* Si2Ti in Cmcm, vacancy-mediated migration of Ag, Ti-site substitution plus Ti vacancy, a < c < b cell convention: optB86b-vdW on r2SCAN geometries (remark: not checked against measurements) solute–vacancy binding energy (positive = attractive) 0.31 eV
* HF-covered Si(111)-(2×2) adatom–rest-atom reconstruction (3.9 HF per nm², starting from the bare surface), surface area of 1.53 nm² per cell: r2SCAN+rVV10 (remark: a rebuilt layer, which a real surface needn't reach) ⟨q_Bader⟩ before modification, surface Si sites taking up 1 added H 0.11 e, mean QTAIM (Bader) atomic charge of surface Si in the modified surface, 1 added H attached 0.72 e, average initial length of the Si–Si back bonds left unbroken by the modification, for surface Si atoms that bond to 1 added H 2.376 Å, mean interatomic distance along intact Si–Si back bonds in the modified surface, for surface Si binding 1 added H 2.353 Å
* N_O near the interface of the SiO2-capped polar faces of GaN, depth 1.2 Å in a-SiO2 from interface 2 with the N face (000-1) of GaN, site with 2 Si neighbours: TASK (remark: one site in one model; one charge is only metastable; includes a wider rearrangement of the stack; not converged with the cell's size; the same calculation in HSE06 missed its lab check) defect transition level (+3/+2) above EV of GaN -1.07 eV
* hydroxylated α-Al2O3(0001) (15.3 bridging OH/nm²), band of the antisymmetric C-H stretch of CH3 bonded to Si (6 modes per cell) at the reacting site before the step O-SiMe3* + AlMe3 → O-AlMe2* + SiMe4 (earlier: SiMe3(NMe2) binds at O-H and loses NMe2 as HNMe2), in-plane cell area of 1.4 nm²: DFT (PBEsol) (remark: not checked against measurements) IR band intensity per simulation cell (electric field along the surface normal) 20 km/mol
* O4SiZr in I41/amd, C in an interstitial position, μi = μi(pure element) for every species: HSE06 hybrid DFT (remark: a lower state may be missing; not checked against measurements) ΔHf (EF = E_VBM + Eg/2) 6.73 eV, q minimizing the formation energy E_f(q) at EF = Eg/2 above the VBM 2 e, E_form at the VBM (q = +4) -4.74 eV, E_form at the VBM (q = +2) 0.28 eV, E_form at the VBM (q = 0) 6.75 eV, E_form at the VBM (q = -1) 10.80 eV
* a-InZnO (In:Zn = 1:2), O atom (bonded to 2 In and 2 Zn; 2.48 Å from the defect) at an O vacancy holding two H (charge +2; as one H on metal and a hydroxyl; the missing O was bonded to 2 In and 2 Zn; nearest metals In at 2.1 Å, Zn at 2.1 Å, Zn at 2.4 Å, In at 2.8 Å and Zn at 3.0 Å): LAK on r2SCAN geometries (remark: such values missed their lab check; a learned potential made the glass) ¹⁷O quadrupole coupling C_Q (eQV_zz/h) 1.43 MHz
* a Si dangling bond (backed by two N and one O) with added F near the interface of Si2N2O on Si(001), 3.5 Å into the amorphous Si2N2O from interface 1: HISS (remark: one site in one model; the site was built around H, so may be tight; a lower structure may be missing; not checked against measurements) fluorine binding energy (positive when bound, relative to the free atom) for a charge-conserving reaction at q = 0 6.75 eV, binding energy relative to an isolated F atom with the Fermi level at the Si valence band maximum (positive = bound) 6.75 eV, E_bind (isolated F atom reference, EF = EV + Eg/2 of Si, > 0 if bound) 6.75 eV, binding energy relative to an isolated F atom with the Fermi level at the Si conduction band minimum (positive = bound) 6.75 eV
* gaseous MoCl5 in the saturated vapor over solid Mo2Cl10, molecular crystal, space group P21/c, 4 formula units per primitive cell: r2SCAN-D4//rev-vdW-DF2 (remark: the same calculation in rev-vdW-DF2 missed its lab check on differences between like compounds; melting and decomposition are ignored; the crystal's vibrations may need more k-points; the crystal's electronic state is unsure) vapour-phase mole fraction at the temperature where the vapour pressure reaches 1 Torr 1
* CH3CH(CH3)NH* → CH3CH(CH3)N* + H* on the Al-terminated Ni2Al3(10-11) surface: optB88-vdW//rev-vdW-DF2 (remark: not checked against measurements) energy of reaction with all species adsorbed separately -0.12 eV
* aqueous H2O2/F⁻ oxidation of the Si-C bond of the cluster SiF3-CH2SiH3, modelling SiC or SiCO, multi-step oxidation pathway, 3 extra explicit waters, 1 mol L⁻¹ pre-associated etchant: ωB97M-V/C-PCM//B3LYP-D4 (remark: this method missed its lab check; no saddle was found, so a constrained structure stands in for it; in ωB97M-V/SMD it lies below a neighboring minimum, so is no barrier from that side) first transition-state free energy referenced to the reactants at infinite separation (silicon–fluorine bond formation, 25 °C) 29.6 kJ mol⁻¹
* oxygen vacancy with incorporated sulfur near the interface between amorphous SiO2 and the amorphous InGaZnO4 beneath it, at a depth of 0.3 Å in amorphous SiO2 from interface 1: HSE06 hybrid DFT (remark: one site in one model; the passivant doesn't stay bonded at the defect; includes a wider rearrangement of the stack; an unsure charge correction; its depth differs with its charge; this method missed its lab check) +5/+4 trap level above the valence band edge of amorphous InGaZnO4 0.31 eV
* a-InGaO (In:Ga = 1:2), Ga atom (bonded to 4 O; 2.95 Å from the defect) at an O vacancy holding two H (charge +2; as one H on metal and a hydroxyl; the missing O was bonded to 3 Ga; nearest metals Ga at 2.0 Å, Ga at 2.1 Å, Ga at 2.3 Å, Ga at 2.8 Å and Ga at 3.1 Å): LAK on r2SCAN geometries (remark: such values missed their lab check; a learned potential made the glass; the sign means little, as η is near 1) gallium-71 quadrupolar coupling C_Q 18.3 MHz
* hexagonal La2O3, complex of an Al atom occupying a La lattice site and a Ge atom occupying a La lattice site, in the q = -1 charge state: r2SCAN meta-GGA Bader effective charge of an individual O atom at a distance of 3.6 Å from the defect center -1.41 e, average Bader charge of 2 O atoms 4.4 Å from the defect center -1.40 e, Bader effective charge of an individual O atom at a distance of 4.5 Å from the defect center -1.40 e, Bader effective charge of an individual O atom at a distance of 4.9 Å from the defect center -1.37 e, Bader effective charge of an individual La atom at a distance of 5.0 Å from the defect center 2.09 e, Bader effective charge of an individual O atom at a distance of 5.3 Å from the defect center -1.41 e
* wet chemical oxidation of the Ge-S bond in GeS2 (cluster model GeH2(OH)-SGeH3) by aqueous H2O2, 3 additional explicit water molecules, 1 M etchant, stepwise oxidation: ωB97M-V/SMD//B3LYP-D4 (remark: this method missed its lab check; probably too high, as this functional overestimates saddles with a long O-O bond) electronic energy of the first transition state relative to the separated reactants (S-O forms and O-O breaks) 106.7 kJ/mol
* NH3-promoted aqueous hydrolysis of the Si-Si bond of SiH(SiH3)F-SiH3 (Si cluster model), 3 extra explicit H2O, [etchant] = 1 M, associative pathway: PBE0-D3(BJ)/SMD//B3LYP-D4 (remark: this method missed its lab check) complexation free energy at 25 °C (reactant complex minus separated reactants) 23.0 kJ mol⁻¹, Gibbs energy of activation for TS1 measured from the separated reactants (Si-O formation and H transfer, 25 °C) 21.5 kJ mol⁻¹, ΔG(INT) vs. separated reactants (adduct, 25 °C) 18.0 kJ mol⁻¹, free-energy change at 25 °C on going from the separated reactants to the second transition state (in which Si–Si breaks and H is transferred) 51.0 kJ mol⁻¹, G(product complex) − G(separated reactants) at 25 °C -73.6 kJ mol⁻¹
* Er-substituted Pbca ZrO2 (antipolar orthorhombic), Er/(all cations) = 6.25%, compensating O vacancy site fraction = 1.56%, Zr30Er2O63 SQS supercell, one configuration, matched to the polar phase's (111) plane at -2% biaxial strain, own lowest-energy orientation: DFT-LDA (remark: not checked against measurements) min(apc, bpc, cpc) 4.968 Å, middle pseudocubic lattice parameter 5.025 Å, longest pseudocubic lattice constant 5.178 Å
* the reaction SiH3N(CH3)2* → SiH2N(CH3)2* + H* on Si-terminated IrSi(011) (axes b < a < c) precovered with 3.8 N(CH3)2 per nm², 1.57 nm² cell: harmonic transition-state theory on RPBE//rev-vdW-DF2 (remark: the layer rearranges into a higher form than its reference, and a lower one may exist; any barrier to entering the layer is left out; may be too fast, as any rise to the separated fragments isn't counted) log₁₀ of the reaction probability per gas-surface collision at 300 °C, without blocking by the layer -24.2
* bare Ru(0001) surface, band of the symmetric Ru-C stretch of C bonded to two C and three Ru (mixed with the Ru-C stretch of CH bonded to two C and Ru; one mode per cell) at the reacting site after the step C5H5* → C5H4* + H* (earlier: Cp is adsorbed alone), in-plane cell area of 1.0 nm²: r2SCAN+rVV10 (remark: not checked against measurements; the product may have lower forms) IR band intensity per simulation cell (electric field along the surface normal) 2.3 km/mol
* amorphous Ga2O3, Ga atom (neighbours O at 1.86, 1.87, 1.88 and 1.98 Å; H at 1.97 Å; nearest metal Ga at 2.91 Å; 1.97 Å from the defect) at an O vacancy holding one H (charge 0; as H on metal; the missing O was bonded to 3 Ga; nearest metals Ga at 1.5 Å, Ga at 1.7 Å, Ga at 2.7 Å, Ga at 2.8 Å and Ga at 3.4 Å): HSE06 on r2SCAN geometries (remark: a learned potential made the glass; this form is never the stable one in HSE06) s-projected atomic spin population (PAW sphere) 0.010 electrons, p contribution to the atom's net spin in its projector augmented-wave (PAW) sphere 0.011 electrons, d spin density integrated over the atom's PAW sphere 0.007 electrons
* HfSiO4 in I41/amd, Al on Si's site next to P on Si's site, charge -1, spin 1/2, about C1 symmetry, nucleus: Al with 4 O at 1.72 to 1.73 Å, part of the defect, 3.75 Å from the atom with the most spin: PBEsol on HSE06 geometries (remark: this charge is never the stable one; the isotropic part lacks core polarization) ²⁷Al isotropic hyperfine coupling constant -0.16 MHz, b(²⁷Al) = (A∥ − A_iso)/2 0.23 MHz
* Aurivillius-phase Bi2O9SrTa2 in Cmc21, Cr in an interstitial position, μi = μi(pure element) for every species: HSE06 hybrid DFT (remark: a lower state may be missing; a hybrid suits this metal reservoir poorly; not checked against measurements) ΔHf (EF = E_VBM + Eg/2) -2.41 eV, q minimizing the formation energy E_f(q) at EF = Eg/2 above the VBM 4 e, E_form at the VBM (q = +5) -11.28 eV, E_form at the VBM (q = +4) -9.92 eV, E_form at the VBM (q = +3) -8.04 eV, E_form at the VBM (q = +2) -5.43 eV
* a-GaZnO (Ga:Zn = 1:2), Zn atom (bonded to 4 O; 3.95 Å from the defect) at an O vacancy with one H 3.9 Å away (charge -1; as H on metal; the missing O was bonded to 1 Ga and 3 Zn; the metals nearest to the vacant site are Zn at 1.5 Å, Zn at 1.6 Å, Zn at 1.8 Å, Zn at 2.0 Å and Zn at 3.3 Å): HSE06 on r2SCAN geometries (remark: such values missed their lab check; a learned potential made the glass; metals trap two of the electrons, and in HSE06 such forms are almost never as stable as charge +1) ⁶⁷Zn quadrupole coupling C_Q (eQV_zz/h) 23.6 MHz
* β-Si3N4(0001) with 6.0 NH2 and 6.0 NH per nm², reaction N-H* + ZnMe2 → N-ZnMe* + CH4 (first ligand exchange), 1.50 nm² cell: r2SCAN+rVV10 position of the slab's highest filled level on the vacuum scale following the reaction and release of any volatile product -4.38 eV, E_LUMO − E_vac of the slab after reaction, with any gaseous byproduct removed -0.72 eV, change in outward dipole moment per cell from the pre-reaction to the post-reaction surface (any gaseous product removed) -0.11 e Å
* *COH → *CO + *H over Rh(100): harmonic transition-state theory on RPBE//rev-vdW-DF2 log₁₀ of the forward rate constant kf (s⁻¹) at 200 °C 3.2, log₁₀ of the forward rate constant kf (s⁻¹) at 300 °C 4.8, log₁₀ of the forward rate constant kf (s⁻¹) at 400 °C 6.0, base-10 logarithm of the per-site reverse rate constant in s⁻¹ at 300 °C and unit coverages -2.5